Computed values

- BaO₂Rb₂ (P2₁/c, monoclinic): HSE06 theoretical least direct gap 2.92 eV
- Y4Co4Ga (C2/m): r2SCAN theoretical band gap 0.00 eV
- AgO₆SbTe (P3̄1c, trigonal): r2SCAN density 6.07 g/cm³, energy above competing phases -28 meV/atom, cohesive energy 3.81 eV/atom
- GaInS₃ (P6₁, hexagonal): r2SCAN+rVV10 with independent particles and HSE06's gap, where absorption reaches 1 per μm (remark: by direct transitions alone, 0.13 eV above the indirect gap) photon energy at which absorption reaches 1 per μm 3.33 eV
- SrAu2O4 (I41/a): HSE06 theoretical least direct gap 3.34 eV, density 9.22 g/cm³, energy above competing phases -174 meV/atom
- La₂NiP₂ (P6₃/mmc, hexagonal): r2SCAN volume 22.5 Å³/atom
- alpha-BaZn2As2 (Pnma): AMSET without the carriers' screening of phonons (r2SCAN's bands fitted to HSE06's, with spin-orbit coupling) share of polar phonons in the pure crystal's scattering of electrons at 600 K 97 %, ratio of the best axis's peak power factor with electrons at 600 K by AMSET to the worst axis's at that doping 12.3, peak power factor with electrons at 600 K by AMSET along the best axis 25.8 μW/(cm K²), conductivity with 10¹⁹ electrons per cm³ at 600 K by AMSET 70 S/cm, mobility with 10¹⁹ electrons per cm³ at 600 K by AMSET 44 cm²/(V s)
- Dy₂O₄Sr (Pnma, orthorhombic): r2SCAN0 static dielectric constant 17.8
- Cu₅I₆Li (P3m1, trigonal): r2SCAN with independent particles and HSE06's gap, at 589 nm birefringence at 589 nm, if that lies below the direct gap 0.035, refractive index at 589 nm, if that lies below the direct gap 2.32
- Ca₂HfO₄ (Pbam, orthorhombic): r2SCAN static dielectric constant 17.2
- B₄Ba₂Se₁₃ (P2₁/c, monoclinic): r2SCAN theoretical band gap 1.62 eV
- delta-Lu₆O₁₂U, temperature: 300: HSE06 lattice thermal conductivity along c at 300 K by the Boltzmann equation in HSE06 6.46 W/(m K)
- BeHo₆S₅ (C2/m, monoclinic): r2SCAN (remark: 4f moments left out) net magnetic moment 0.00 μB/atom
- CaCuGe2O6 (C2/c): Meep, on r2SCAN+U with the gap of HSE06 wire-grid extinction ratio at 193 nm 9.0 dB, wire-grid transmittance at 193 nm 58 %
- Ag₂BaSe₄Si (I222, orthorhombic): r2SCAN net magnetic moment 0.00 μB/atom
- LiGaSi (F-43m): r2SCAN density 3.52 g/cm³, energy above competing phases 46 meV/atom, cohesive energy 3.24 eV/atom
- La₂NiO₆Ti(111) (P2₁/c, monoclinic): r2SCAN+U (remark: perhaps lowered by a distortion) surface energy 1.21 J/m2
- Ca₂O₃V (C2/m, monoclinic), temperature: 300, grain: 20: Boltzmann equation in r2SCAN+U (remark: without scattering by spins) mean lattice thermal conductivity at 300 K by the Boltzmann equation in r2SCAN+U 20.31 W/(m K), lattice thermal conductivity in its worst direction at 300 K by the Boltzmann equation in r2SCAN+U 19.58 W/(m K), ratio of the best direction's lattice thermal conductivity to the worst's at 300 K by the Boltzmann equation in r2SCAN+U 1.10, mean lattice thermal conductivity in r2SCAN+U at 300 K in grains of 20 nm 6.2 W/(m K)
- GaInO₄Zn (R3m, rhombohedral), temperature: 300, grain: 20: HSE06 lattice thermal conductivity along c at 300 K by the Boltzmann equation in HSE06 17.58 W/(m K)
- AuSb (Fm-3m): r2SCAN+rVV10 theoretical band gap 0.00 eV
- CuInTeS (I212121): HSE06+D3 volume 24.6 Å³/atom
- Ag₂HgS₄Si (I4̄2m, tetragonal): a fit to the RPA's screening (on r2SCAN's bands) inverse range of the screening 1.26 Å⁻¹
- Cu₂SiTe₃ (Cc, monoclinic): r2SCAN+rVV10 volume 25.6 Å³/atom
- ordered Hf₀.₂₅Ti₀.₇₅N (Cmmm, orthorhombic): r2SCAN least plasma energy over polarisations 6.78 eV, ratio of the second-greatest to the greatest of the three principal plasma energies 0.98, share of sunlight that a flat surface absorbs 22 %, transmittance of daylight through a film 10 nm thick 70 %, plasmonic quality −ε1/ε2 at 633 nm 3.71, reflectance at 633 nm 86 %
- AgCuSiTe₄Zn (I4̄, tetragonal): DD-r2SCANH with spin-orbit coupling theoretical band gap 0.72 eV
- double perovskite Ba₂LuO₆Sb: r2SCAN net magnetic moment 0.00 μB/atom
- A15 GeNb₃ (Pm3̄n, cubic): r2SCAN (remark: the magnetic order is undecided) net magnetic moment 0.13 μB/atom
- RhSSb(100) (P2₁3, cubic): r2SCAN surface energy 1.05 J/m2
- OTeTh (P4/nmm, tetragonal), temperature: 600, bands: hse06, carriers: holes, doping: 19: phonons at Γ and the response to a field (r2SCAN+rVV10) static permittivity, as AMSET was given it 26.7, polar phonon's effective energy 36 meV
- Zn2VO4 (Imma): r2SCAN formation energy -2.05 eV/atom
- Fe₂Si₂Y (I4/mmm, tetragonal): r2SCAN+rVV10 largest atomic moment 2.59 μB, magnetisation 0.75 T, size of the spin polarisation at Fermi level 13 %, lead of parallel spins over the best other order 37 meV per magnetic atom
- HgNa₂S₄Sn (I4̄, tetragonal): HSE06 net magnetic moment 0.00 μB/atom